Simulation summary

## NH4CdPO4·H2O in Pnma, #62
r²SCAN+rVV10 results
field gradient Vzz (N): 1.08 ×10²¹ V/m²
field gradient's asymmetry (N): 0.76
quadrupole coupling size (N): 0.532 MHz
highest NQR line (N): 0.500 MHz
field gradient Vzz (Cd): -2.42 ×10²¹ V/m²
field gradient's asymmetry (Cd): 0.10

## NbCrFe in Imma, #74
r²SCAN results
field gradient Vzz (Nb): -0.96 ×10²¹ V/m²
field gradient's asymmetry (Nb): 0.46
quadrupole coupling size (Nb): 7.44 MHz
highest NQR line (Nb): 1.22 MHz
field gradient Vzz (Cr): -2.34 ×10²¹ V/m²
field gradient's asymmetry (Cr): 0.20

## K2SeF6 in P-3m1, #164
r²SCAN results
field gradient Vzz (F): 12.9 ×10²¹ V/m²
field gradient's asymmetry (F): 0.08

## Ni3Al9Si in P63/mmc, #194
r²SCAN results
field gradient Vzz (Si): -2.53 ×10²¹ V/m²
field gradient's asymmetry (Si): 0.00